Calculated properties

compound; symmetry; case; functional; remark; magnetization M [Bohr magnetons per atom]
CoPd2K2S4; Fmmm, No. 69; -; DFT (LDA); -; 0.11
Pu3Ga; Pm-3m; (111) surface, 7.7 Å film; EV93; not the ground state; 4.44
CoMg4; C2/c, No. 15; (001) facet, 7.8 Å film; rMS-RPBEl; -; 0.22
NiCo3Mn4; P4/mmm, No. 123; -; PBEsol+SOC; -; 2.10
Co2CuSrF8; Cmmm, No. 65; (010) facet, 3.6 Å film; DFT-HSE06; -; 0.58
Ni4PtCo2; Imm2, No. 44; (010) facet, 7.0 Å film; DFT-PBEsol; -; 0.99
α-VSr2O4; I4/mmm, No. 139; (100) facet, 7.6 Å film; HSE12s; -; 0.14
Co3Sc2Si; P6_3/mmc, No. 194; (10-10) facet, 4.3 Å film; PBEsol+SOC; -; 0.26
PrTeCl; P4/nmm, No. 129; -; mBEEF; -; 0.69
CoNi2Al2; -; (10-11) film, about 9 Å thick (on the ordered crystal's own axes), with In for the outermost Al; DFT-r2SCAN; -; 0.38
Al5GaMn4; C2/m, No. 12; (100) facet, 5.9 Å film; DFT-r2SCAN; -; 1.48
PtNp; Cmcm, No. 63; (010) facet, 10.3 Å film; DFT (LDA); -; 1.99
CoCeGe; P4/nmm, No. 129; (100) facet, 6.1 Å film; DFT-PBEsol; -; 0.15
NbTaV2O8; Immm, No. 71; (001) facet, 10.0 Å film; DFT-PBEsol; -; 0.31
Al4Co6WTi; Pmmm, No. 47; -; BEEF-vdW; -; 0.32
Fe6BGe2; P-62m, No. 189; -; DFT-HSE06; -; 1.62